DFT results

otherwise H-covered Si(111), band of the symmetric P-H stretch of PH2 bonded to Si (one mode per cell) at the reacting site after the step PH3(g) → PH2* + H* (at two neighbouring top atoms (bare Si and bare Si)), 1.2 nm² cell; rev-vdW-DF2 (remark: not checked against measurements; the product may have lower forms); IR intensity per cell with the field normal to the surface 2.6 km/mol
α-cristobalite SiO2(101) slab bearing 4.9 single silanols (≡Si-OH) per square nanometer of surface, band of the bend of OH bonded to Hf and Si (mixed with the bend of OH bonded to Si; motion of the slab's own bonds; the higher in wavenumber of 2 such; 2 modes per cell) at the reacting site before the step Hf-O-H* + HfCl4 → Hf-O-HfCl3* + HCl (earlier: HfCl4 binds at O-H and loses Cl as HCl, then H2O replaces the grafted group's Cl with OH, releasing HCl (three times)), 1.6 nm² cell; PBEsol (remark: not checked against measurements; rough, from few k-points); in-plane IR intensity per cell (x + y) 440 km/mol